Computed values

| formula | space group | case | theory | result |
|---|---|---|---|---|
| HfPtSi | Pnma | +1% biaxial strain in the (001) plane | PET-OMAD-S (machine-learned potential) | energy relative to the unstrained cell 3.160 meV/atom; mean in-plane stress, positive in tension 3.149 GPa |
| Pt3Ni3GeSi2 | I-4m2 | +1.5% biaxial strain in the (001) plane, other dimensions held | PET-OMat-S (machine-learned potential) | energy relative to the unstrained cell 7.488 meV/atom; mean in-plane stress, positive in tension 5.218 GPa |
| CdZn5S6 | Cm | biaxial ε∥ = +0.8%, (100) plane | Stillinger-Weber (force field) | energy relative to the unstrained cell 0.948 meV/atom; mean in-plane stress, positive in tension 0.926 GPa |
| MnNiP | P-62m | +1.6% biaxial strain in the (10-10) plane | PET-OMat-S (machine-learned potential) | energy relative to the unstrained cell 4.210 meV/atom; mean in-plane stress, positive in tension 3.484 GPa |
| ordered AlP0.25As0.75 | Pmm2 | biaxial ε∥ = +2%, (001) plane | PBE | energy relative to the unstrained cell 6.079 meV/atom; mean in-plane stress, positive in tension 2.088 GPa |
| Sc4GaN5 | C2/m | +2% biaxial strain in the (100) plane, other dimensions held | PET-OMat-S (machine-learned potential) | energy relative to the unstrained cell 12.87 meV/atom; mean in-plane stress, positive in tension 8.772 GPa |
| Sr2CaTi3O9 | Cmmm | +2% uniaxial strain along [010] | rigid-ion Morse (force field) | energy relative to the unstrained cell 3.646 meV/atom; uniaxial stress, positive in tension 4.894 GPa |
| Bi4O4SeTe | C2/m | -1.5% strain applied along the [001] axis | MACE-MPA-0 (machine-learned potential) | energy relative to the unstrained cell 1.256 meV/atom; uniaxial stress, positive in tension -1.339 GPa |
| KNaNiF4 | I4mm | -1% uniaxial strain along [110] | PET-OMat-S+D3(BJ) (machine-learned potential) | energy relative to the unstrained cell 0.281 meV/atom; uniaxial stress, positive in tension -0.646 GPa |
| InPS4 | I-4 | uniaxial ε_[100] = +3%, ε⊥ = 0 | MACE-MPA-0 (machine-learned potential) | energy relative to the unstrained cell 2.006 meV/atom; uniaxial stress, positive in tension 0.819 GPa |
| LiInHf2O6 | R3 | +2% uniaxial strain along [0001] | MACE-MPA-0 (machine-learned potential) | energy relative to the unstrained cell 2.255 meV/atom; uniaxial stress, positive in tension 2.848 GPa |
| Sc4AlInN6 | C2/m | -0.5% strain applied along the [010] axis | PET-OMAD-S (machine-learned potential) | energy relative to the unstrained cell 0.329 meV/atom; uniaxial stress, positive in tension -1.869 GPa |